CuNiO2 (P63/mmc) was studied in r2SCAN+U, where its D(EF) equals 0.39 per eV per atom.